Computed values

According to GGA-PBEsol, the (001) face of tetragonal tungsten digermanide [I4/mmm, #139] (film 12.3 angstroms in thickness) has a γ_surf of 1.83 J/m2.
According to GGA-PBE, the (11-20) surface of GaAlAsSb [R3m] (8.5 Å film) has a γ_surf of 0.48 J/m2.
At the GGA-PBE level, the (100) face of orthorhombic Ni2CuSn [Ama2, #40] (film 4.2 angstroms in thickness) (remark: doubtful: it includes the strain energy of another functional's geometry) shows a γ_surf of 0.96 J/m2.
At the GGA-PBE level, the (100) face of orthorhombic Ni2GaSb [Pmn2_1, #31] (film 5.5 angstroms in thickness) (remark: doubtful: it includes the strain energy of another functional's geometry) shows a γ_surf of 1.09 J/m2.
According to GGA-PBE, the (001) face of B20 PtAl [P2_13, #198] (film 4.9 angstroms in thickness) has a γ_surf of 1.38 J/m2.
At the PET-OMAD-S (machine-learned potential) level, the (010) face of orthorhombic HfTiN2 [Pmmn, #59] (film 4.4 angstroms in thickness) shows a γ_surf of 1.40 J/m2.
According to DFT-LDA, the (11-20) face of rhombohedral CoNiSi4 [R-3m, #166] (film 5.7 angstroms in thickness) (remark: doubtful: it includes the strain energy of another functional's geometry) has a γ_surf of 1.95 J/m2.
At the DFT-LDA level, the (10-11) face of rhombohedral NiAl4 [R-3m, #166] (film 7.3 angstroms in thickness) (remark: doubtful: it includes the strain energy of another functional's geometry) shows a γ_surf of 1.20 J/m2.